Simulation summary

Formula & Symmetry & System & Theory & Surface formation energy [J/m²] \\
\hline
(10$\bar{1}$0) YLiSi surface & #189 & film 6.0 angstroms in thickness & GGA-PBEsol & 1.5 \\